DFT results

* Sb at an Ta site in a-Ru50Ta50, avg. over sites: r²SCAN (remark: not checked against measurements; a learned potential made the glass; only 1 site gave a value; sites were chosen for an easy hop of the host's atom) vacancy binding energy, E_b, with a neighbouring Ta vacancy (positive if attractive) 0.36 eV
* La at an Ta site in a-Ru37Ta37N26, avg. over sites: RPBE on r2SCAN geometries (remark: not checked against measurements; a learned potential made the glass; some hops don't start from their lowest state; only 1 site gave a value; sites were chosen for an easy hop of the host's atom) vacancy binding energy, E_b, with a neighbouring Ta vacancy (positive if attractive) 0.18 eV, migration barrier into a neighboring Ta vacancy 0.26 eV, vacancy-hop activation energy relative to Ta self-diffusion (migration barrier difference minus binding energy) -1.49 eV
* P at an Ta site in a-Ir45Ta55, avg. over sites: r²SCAN (remark: not checked against measurements; a learned potential made the glass; only 1 site gave a value; sites were chosen for an easy hop of the host's atom) vacancy binding energy, E_b, with a neighbouring Ta vacancy (positive if attractive) -0.59 eV
* Ge on Ta's site in amorphous Ta75Si25, mean over sites: r²SCAN (remark: not checked against measurements; a learned potential made the glass; only 2 sites gave a value; sites were chosen for an easy hop of the host's atom) vacancy binding energy, E_b, with a neighbouring Ta vacancy (positive if attractive) -0.13 eV, migration barrier into a neighboring Ta vacancy 0.59 eV, vacancy-hop activation energy relative to Ta self-diffusion (migration barrier difference minus binding energy) 0.27 eV
* Y at an Ta site in a-Ta50N32O18, avg. over sites: PBEsol on r2SCAN geometries (remark: not checked against measurements; a learned potential made the glass; only 2 sites gave a value; sites were chosen for an easy hop of the host's atom) vacancy binding energy, E_b, with a neighbouring Ta vacancy (positive if attractive) 0.28 eV, vacancy-hop activation energy relative to Ta self-diffusion (migration barrier difference minus binding energy) -1.75 eV
* Y at an Ta site in a-Ru37Ta37N26, avg. over sites: PBEsol on r2SCAN geometries (remark: not checked against measurements; a learned potential made the glass; some hops differ from the host atom's; only 2 sites gave a value; sites were chosen for an easy hop of the host's atom) vacancy binding energy, E_b, with a neighbouring Ta vacancy (positive if attractive) -0.10 eV, vacancy-hop activation energy relative to Ta self-diffusion (migration barrier difference minus binding energy) -1.08 eV
* Nb at an Ta site in a-Ru37Ta37N26, avg. over sites: RPBE on r2SCAN geometries (remark: not checked against measurements; a learned potential made the glass; only 2 sites gave a value; sites were chosen for an easy hop of the host's atom) vacancy binding energy, E_b, with a neighbouring Ta vacancy (positive if attractive) -0.06 eV, migration barrier into a neighboring Ta vacancy 1.42 eV, vacancy-hop activation energy relative to Ta self-diffusion (migration barrier difference minus binding energy) -0.02 eV
* Ge at an Ta site in a-Ta50N32O18, avg. over sites: r²SCAN (remark: not checked against measurements; a learned potential made the glass; some hops differ from the host atom's; only 2 sites gave a value; sites were chosen for an easy hop of the host's atom) vacancy binding energy, E_b, with a neighbouring Ta vacancy (positive if attractive) -0.22 eV, vacancy-hop activation energy relative to Ta self-diffusion (migration barrier difference minus binding energy) -0.02 eV